{"compound": "low-density a-InGaZnO4 (ρ = 5.53 g/cm³)", "system": "O atom (bonded to 2 In and 1 Ga; 3.83 Å from the defect) at an O vacancy holding one H (charge +1; as H on metal; the missing O was bonded to 4 In; nearest metals In at 2.2 Å, In at 2.3 Å, In at 2.5 Å, In at 2.5 Å and Ga at 3.5 Å)", "method": "HSE06 on r2SCAN geometries", "remark": "such values missed their lab check; a learned potential made the glass", "¹⁷O C_Q [MHz]": 7.11}